Computed values

| compound | symmetry | system | theory | remark | result |
|---|---|---|---|---|---|
| Ga-Zn-O in the amorphous phase (Ga:Zn at. ratio 1:2) | - | Zn atom (bonded to 4 O; 3.88 Å from the defect) at an O vacancy (charge +2; the missing O was bonded to 1 Ga and 2 Zn; nearest metals Zn at 1.7 Å, Ga at 2.6 Å, Zn at 3.1 Å, Zn at 3.2 Å and Ga at 3.3 Å) | r²SCAN | not checked against measurements; a learned potential made the glass; without the cell's charged background, about 0.2 eV higher per unit of positive charge; with the core hole its sign may differ | initial-state Zn 1s binding energy relative to the average for zinc in the defect-free film 0.10 eV; initial-state Zn 1s core-level shift (CLS) from the same atom's binding energy in the pristine structure -0.18 eV |
| Zr at the coincidence-site interface joining Cu(001) to TiN(001) | - | most stable site, one solute atom per 0.83 nm², matched at 13:9 surface cells, rotated by 33.7°, TiN strained by 1.5% and 1.5% | r²SCAN | an idealized interface, with no sites tried inside the TiN | nearest N neighbour distance from the Zr solute 2.15 angstrom; nearest Cu neighbour distance from the Zr solute 2.62 angstrom; Bader charge on the Zr solute atom 1.57 e; Voronoi volume of the Zr solute 14.4 Å³ |
| junction of two B20 CoSi(001) electrodes across 7 atomic planes of N-terminated B1 TaN(111) | - | listed from the bottom up, matched at 5:12:5 surface cells, strained by up to 2.7%, each crystal's close-packed rows turned from the last one's by 7° then 7° | r²SCAN | an idealized interface; a layer is distorted or partly rebuilt | net Bader charge per unit area on the bottom CoSi layer -2.4 e/nm²; σ_Bader(TaN) 4.7 e/nm²; net Bader charge per area of the upper CoSi -2.3 e/nm² |
| gas-phase dissociative electron attachment e⁻ + VCl3(NHtBu) → VCl3 + NHtBu⁻ | - | - | ωB97M-V//ωB97X-D3(BJ) | not checked against measurements | 0 K thermochemical threshold energy 2.02 eV |
| bulk SiGe (F-43m) in which 3.12% of the silicon sites are occupied by zinc (impurity density 7.3×10²⁰ cm⁻³) | - | ordered alloy, periodic array of neutral dopants, at the undoped r2SCAN lattice, no spin-orbit coupling | TASK on r²SCAN geometries | the same calculation in HSE06 missed its lab check | calculated doping-induced band gap change between the host-like band edges -0.188 eV |
| In-Ga-O in the amorphous phase (In:Ga at. ratio 2:1) | - | O atom (bonded to 3 In and 1 Ga; 2.61 Å from the defect) at an O vacancy holding one H (charge -1; as H on metal; the missing O was bonded to 1 In and 2 Ga; nearest metals Ga at 1.7 Å, Ga at 1.9 Å, In at 1.9 Å, In at 3.2 Å and In at 3.3 Å) | HSE06 on r²SCAN geometries | such values missed their lab check; a learned potential made the glass; it may ionize in a larger cell; metals trap two of the electrons, and in HSE06 such forms are almost never as stable as charge +1 | nuclear quadrupole coupling constant C_Q of ¹⁷O -3.26 MHz |
| clean (-111)-oriented monoclinic ZrO₂ surface | - | O atom (bonded to O and 2 Zr of the surface) of adsorbed atomic O, coverage 0.75 per nm² | r²SCAN+rVV10 | - | length of the O–O bond to the surface 1.48 angstrom; shortest O–Zr bond length to the surface 2.21 angstrom; longest O–Zr bond length to the surface 2.29 angstrom; height h above the top non-H atom of the adsorbate-free slab 0.3 angstrom |
| CH₃ on Ir(111) in the presence of preadsorbed acac (1.9 ligands/nm²) | - | 1.61 nm² cell, acac: acetylacetonate | RPBE//rev-vdW-DF2 | the same calculation in rev-vdW-DF2 missed its lab check on clean surfaces; the clean surface's cell may differ in width | adsorption energy relative to that on the clean surface (positive = destabilized) -0.04 eV |
| CuCl(110) | - | ligand transfer Cl* + BBr3 → Br* + BClBr2, which hands Br to a top Cu atom (originally bonded to 3 Cl), 1.60 nm² cell | rev-vdW-DF2//r²SCAN+rVV10 | r2SCAN+rVV10 missed its lab check on barriers; includes a rearrangement after desorption; the ligand ends on another atom; the whole slab distorted, so it may not be the real surface | effective activation energy Ea,eff (largest uphill climb from any state to a later one, desorption included) 0.44 eV |
| Si dangling bond back-bonded to two Si and one O near the HfO₂/Si(001) interface | - | 0.4 Å into the Si from interface 1, the upper (001) face of Si against HfO2, total charge 0, reaction: Si-H + H′2 → Si-H′ + HH′ | r²SCAN+rVV10 | one path at one site in one model; the products have a lower arrangement; the same calculation in HSE06 missed its lab check | reverse barrier 1.89 eV; energy change of the reaction (products minus reactants) 0.16 eV |
| amorphous In-Ga-Zn oxide (In:Ga:Zn = 3:2:1) | - | O atom (bonded to 2 In and 1 Ga; 3.59 Å from the defect) at an O vacancy holding one H (charge -1; as H on metal; the missing O was bonded to 2 In and 2 Ga; nearest metals Ga at 1.6 Å, In at 2.1 Å, Ga at 2.2 Å, In at 2.8 Å and Zn at 3.4 Å) | r²SCAN | such values missed their lab check; a learned potential made the glass; it may ionize in a larger cell; metals trap two of the electrons, and in HSE06 such forms are almost never as stable as charge +1 | nuclear quadrupole coupling constant C_Q of ¹⁷O 4.87 MHz; EFG asymmetry parameter η 0.63 |
| MgZnO₂ | Pmc2₁, #26 | Au on the Zn site (Au_Zn), an ordered alloy, with the pure elements as reservoirs | rev-vdW-DF2 with HSE06 band edges | not checked against measurements | formation energy ΔEf with the Fermi level at the center of the bandgap 4.94 eV; equilibrium charge state for a mid-gap Fermi level 0.00 e |